{"formula": "orthorhombic calcium stannate (010)/AlInAs2(100) [zincblende (110)], lattice match 3", "xc": "r²SCAN+rVV10", "ideal work of separation [J/m²]": 1.67, "shortest interfacial contact distance [angstrom]": 1.72, "interfacial dipole [eV]": -0.730}
{"formula": "nickel monosilicide (001)/Cu2HgGeS4(103)", "xc": "r²SCAN+rVV10", "remark": "this method failed a lab check: work of separation", "ideal work of separation [J/m²]": 1.56}
{"formula": "cadmium diarsenide (100)/trigonal lanthanum oxide (01-11)", "xc": "r²SCAN+rVV10", "ideal work of separation [J/m²]": 0.599, "shortest interfacial contact distance [angstrom]": 2.19, "interfacial dipole [eV]": 1.60}
{"formula": "I4/m Ti5Te4(100) on Fm-3m Cu(100), fit 3", "xc": "r²SCAN+rVV10", "ideal work of separation [J/m²]": 1.00, "shortest interfacial contact distance [angstrom]": 2.47, "ΔΦ (Ti5Te4 relative to Cu) [eV]": -0.840}
{"formula": "aluminum(111)/Ta5Ge3(101)", "xc": "r²SCAN+rVV10", "ideal work of separation [J/m²]": 3.08, "shortest interfacial contact distance [angstrom]": 2.60, "ΔΦ (Al relative to Ta5Ge3) [eV]": 0.242}
{"formula": "Li2PdO2(011)/rubidium manganese fluoride (111)", "xc": "r²SCAN+rVV10", "ideal work of separation [J/m²]": 1.02, "shortest interfacial contact distance [angstrom]": 1.81, "interfacial dipole [eV]": -1.68}
{"formula": "LaRh2(100)/magnesium telluride (11-20)", "xc": "r²SCAN+rVV10", "remark": "this method failed a lab check: work of separation", "ideal work of separation [J/m²]": 1.53}
{"formula": "rhombohedral barium titanate (11-20)/calcium fluoride (110), lattice match 2", "xc": "r²SCAN+rVV10", "ideal work of separation [J/m²]": 1.19, "shortest interfacial contact distance [angstrom]": 2.09, "interfacial dipole [eV]": 1.73}
{"formula": "trinickel silicide (110)/YPd3(110), lattice match 3", "xc": "r²SCAN+rVV10", "ideal work of separation [J/m²]": 3.79, "shortest interfacial contact distance [angstrom]": 2.37, "ΔΦ (Ni3Si relative to YPd3) [eV]": -0.267}
{"formula": "rhombohedral molybdenum disulfide (0001)/barium peroxide (001)", "xc": "r²SCAN+rVV10", "ideal work of separation [J/m²]": 0.407, "shortest interfacial contact distance [angstrom]": 3.00, "interfacial dipole [eV]": 0.304}
{"formula": "Ir(111) on Ti-ended CaTiO3(010) (orthorhombic perovskite structure)", "xc": "r²SCAN+rVV10", "remark": "this method failed a lab check: a work of adhesion's change between two substrates", "ideal work of separation [J/m²]": 1.49, "adhesion work (no more than twice the surface energy of the metal) [J/m²]": 1.49, "Young–Dupré contact angle [deg]": 119}
{"formula": "terbium oxytelluride (103)/germanium(110)", "xc": "r²SCAN+rVV10", "ideal work of separation [J/m²]": 1.00, "shortest interfacial contact distance [angstrom]": 1.98, "interfacial dipole [eV]": -1.35}
{"formula": "ScNi2(100)/KLaO2(10-14)", "xc": "r²SCAN+rVV10", "remark": "this method failed a lab check: work of separation", "ideal work of separation [J/m²]": 1.35}
{"formula": "Fm-3m Fe3Al(100) on Fd-3m Co3O4(100), fit 2", "xc": "r²SCAN+rVV10", "remark": "this method failed a lab check: work of separation", "ideal work of separation [J/m²]": 3.29}
{"formula": "P63mc PbI2(0001) [4H polytype] on P-4m2 Si3Ge(110) [diamond structure (100)]", "xc": "r²SCAN+rVV10", "ideal work of separation [J/m²]": 0.282, "shortest interfacial contact distance [angstrom]": 2.64, "interfacial dipole [eV]": -0.0647}
{"formula": "strontium metaantimonate (11-20)/nickel fluoride (101)", "xc": "r²SCAN+rVV10", "ideal work of separation [J/m²]": 1.06, "shortest interfacial contact distance [angstrom]": 1.98, "interfacial dipole [eV]": -0.886}
{"formula": "TbHg(100)/magnesium germanium arsenide (001)", "xc": "r²SCAN+rVV10", "remark": "this method failed a lab check: work of separation", "ideal work of separation [J/m²]": 3.20}
{"formula": "V3B2(100)/tin(IV) fluoride (001)", "xc": "r²SCAN+rVV10", "remark": "this method failed a lab check: work of separation", "ideal work of separation [J/m²]": 3.24}
{"formula": "Sr3P4(110)/AlInP2(100) [zincblende (110)], lattice match 2", "xc": "r²SCAN+rVV10", "ideal work of separation [J/m²]": 0.837, "shortest interfacial contact distance [angstrom]": 2.36, "interfacial dipole [eV]": -1.29}
{"formula": "sodium bromide (100)/silicon(110), lattice match 2", "xc": "r²SCAN+rVV10", "ideal work of separation [J/m²]": 0.265, "shortest interfacial contact distance [angstrom]": 2.47, "interfacial dipole [eV]": -1.61}
{"formula": "Fm-3m TiN(100) on P4/nmm BaZrN2(001)", "xc": "r²SCAN+rVV10", "remark": "this method failed a lab check: work of separation", "ideal work of separation [J/m²]": 1.01}
{"formula": "yttrium oxyorthogermanate (110)/triclinic HZO(110) [baddeleyite (110)]", "xc": "r²SCAN+rVV10", "ideal work of separation [J/m²]": 1.91, "shortest interfacial contact distance [angstrom]": 1.77, "interfacial dipole [eV]": 0.847}
{"formula": "scandium trialuminide (111)/Ge2ON2(100)", "xc": "r²SCAN+rVV10", "remark": "this method failed a lab check: work of separation", "ideal work of separation [J/m²]": 3.20}
{"formula": "dihafnium sulfide (0001)/osmium diphosphide (010)", "xc": "r²SCAN+rVV10", "remark": "this method failed a lab check: work of separation", "ideal work of separation [J/m²]": 3.86}